DFT results

GGA-PBEsol gives ordered CdS0.5Se0.5 [I4_1/amd, #141] (+1.5% equibiaxial strain in (001), other strain components zero) a softest optical mode frequency at q = 0 (negative if unstable) of 42.47 cm-1.
r²SCAN+D3(BJ) predicts that InAl4Sb5 [I-4m2] has a softest optical mode frequency at q = 0 (negative if unstable) of 42.44 cm-1, a mean electronic dielectric constant ε_∞ of 10.79 and a n_avg (long-wavelength limit, mean over directions) of 3.285.
GGA-PBEsol gives Pb3CdSnS5 [R3m] (+0.5% uniaxial strain along [0001]) a softest optical mode frequency at q = 0 (negative if unstable) of 35.67 cm-1.
GGA-PBEsol predicts that MgZn2O3 [Imm2] has a softest optical mode frequency at q = 0 (negative if unstable) of 114.1 cm-1, a mean phonon thermal conductivity κ_ph at a temperature of 300 K of 31.81 W/(m K) and a direction-averaged lattice contribution to the thermal conductivity at 300 K with every element isotopically pure of 34.40 W/(m K).
HSE06 hybrid DFT gives InZn3Zr2 [Pmm2, #25] a softest optical mode frequency at q = 0 (negative if unstable) of 70.02 cm-1.
GGA-PBEsol predicts that V2CuO6 [P-1, #2] (+1% strain along the [001] axis, no transverse cell relaxation) has a softest optical mode frequency at q = 0 (negative if unstable) of 98.29 cm-1.
r2SCAN meta-GGA gives IrPbRbH6 [P3m1, #156] a softest optical mode frequency at q = 0 (negative if unstable) of 58.17 cm-1, a mean electronic dielectric constant ε_∞ of 4.682, a n_avg (long-wavelength limit, mean over directions) of 2.164 and a linear birefringence (e-ray index minus o-ray index) of -0.500.
GGA-PBEsol gives RbVCl6 [C2/m] a softest optical mode frequency at q = 0 (negative if unstable) of 38.11 cm-1.
GGA-PBEsol gives FeMnB2 [Amm2, #38] a softest optical mode frequency at q = 0 (negative if unstable) of 253.7 cm-1.
HSE06+D3 predicts that GaCl2I [C2/m, #12] (at 1.5 GPa) has a softest optical mode frequency at q = 0 (negative if unstable) of 33.60 cm-1.
r2SCAN meta-GGA predicts that L12 PtNi3 [Pm-3m] (+1.5% biaxial strain in the (001) plane, other dimensions held) has a softest optical mode frequency at q = 0 (negative if unstable) of 141.1 cm-1.
vdW-DF2 predicts that SnSe2 [R3m] (remark: doubtful: it relaxed to a cell whose proportions differ from the given one's by over 8%) has a softest optical mode frequency at q = 0 (negative if unstable) of 19.38 cm-1.
HSE12s predicts that D019 Ti3In [P63/mmc] has a softest optical mode frequency at q = 0 (negative if unstable) of 96.80 cm-1.
r2SCAN meta-GGA gives Lu3LaO6 [R3, #146] a softest optical mode frequency at q = 0 (negative if unstable) of 107.3 cm-1, a mean electronic dielectric constant ε_∞ of 4.109, a n_avg (long-wavelength limit, mean over directions) of 2.027 and a linear birefringence (e-ray index minus o-ray index) of -0.059.
MACE-MPA-0 (machine-learned potential) predicts that Pb3Ge2HgTe6 [C2/m] has a softest optical mode frequency at q = 0 (negative if unstable) of -31.56 cm-1.
r2SCAN meta-GGA predicts that SiO2 [C2221] has a softest optical mode frequency at q = 0 (negative if unstable) of 51.93 cm-1.
r²SCAN+D3(BJ) predicts that AuLa2LiO2Te2 [P-4m2, #115] ((001)-plane biaxial strain: -0.75%) has a softest optical mode frequency at q = 0 (negative if unstable) of 35.51 cm-1, a mean electronic dielectric constant ε_∞ of 7.674 and a n_avg (long-wavelength limit, mean over directions) of 2.770.
r²SCAN+D3(BJ)-ATM predicts that CsAuCl6 [R-3] has a softest optical mode frequency at q = 0 (negative if unstable) of 48.58 cm-1, a mean electronic dielectric constant ε_∞ of 4.204 and a n_avg (long-wavelength limit, mean over directions) of 2.050.
PET-OMat-S (machine-learned potential) gives CdLiSeI [R3m, #160] a softest optical mode frequency at q = 0 (negative if unstable) of 31.69 cm-1.
GGA-PBEsol gives ordered W0.5Mo0.5Si0.5Ge1.5 [Amm2, #38] a softest optical mode frequency at q = 0 (negative if unstable) of 136.6 cm-1, a λ_e-ph of 0.104 and an electron mean free path at 300 K of 22.37 nm.
HSE06 hybrid DFT gives BeMg3STe3 [R3m, #160] a softest optical mode frequency at q = 0 (negative if unstable) of 64.57 cm-1.
DFT-LDA gives PbGe3Si6 [Imm2, #44] a softest optical mode frequency at q = 0 (negative if unstable) of 44.50 cm-1.
r²SCAN+D3(BJ) gives ordered WS0.75Se1.25 [P3m1, #156] ((0001)-plane biaxial strain: +2.4%) a softest optical mode frequency at q = 0 (negative if unstable) of 15.54 cm-1.
GGA-PBEsol predicts that ordered In0.125Ga0.5Al0.375As [R3m, #160] has a softest optical mode frequency at q = 0 (negative if unstable) of 28.94 cm-1, a mean phonon thermal conductivity κ_ph at a temperature of 300 K of 17.67 W/(m K), a lattice thermal conductivity perpendicular to the c axis at 300 K of 20.90 W/(m K), a lattice contribution to the c-axis thermal conductivity at 300 K of 11.21 W/(m K) and a direction-averaged lattice contribution to the thermal conductivity at 300 K with every element isotopically pure of 17.81 W/(m K).
GGA-PBEsol predicts that ZnCd2 [C2/m, #12] (using the Au2Zn cell parameters) has a softest optical mode frequency at q = 0 (negative if unstable) of 104.6 cm-1.
EAM (force field) predicts that Al4WTi3 [C2/m, #12] has a softest optical mode frequency at q = 0 (negative if unstable) of 40.55 cm-1.
PET-OMat-S (machine-learned potential) gives Zn6NbZr [P4/mmm, #123] a softest optical mode frequency at q = 0 (negative if unstable) of 94.93 cm-1.
r2SCAN meta-GGA gives BiScBa2O6 [R-3, #148] ((0001)-plane biaxial strain: -1%) (remark: doubtful) a softest optical mode frequency at q = 0 (negative if unstable) of -32.31 cm-1.
r2SCAN meta-GGA predicts that ordered AlP0.25Sb0.75 [R3m, #160] has a softest optical mode frequency at q = 0 (negative if unstable) of 46.84 cm-1.
GGA-PBEsol gives MnZr2Ta [Immm, #71] a softest optical mode frequency at q = 0 (negative if unstable) of 93.05 cm-1.
GGA-PBEsol gives hexagonal WSi2 [P6222] (+2% biaxial strain in the (10-10) plane, other dimensions held) a softest optical mode frequency at q = 0 (negative if unstable) of 142.4 cm-1.
r2SCAN meta-GGA predicts that CaCoMnGe2 [I-4m2] (remark: doubtful) has a softest optical mode frequency at q = 0 (negative if unstable) of 118.5 cm-1.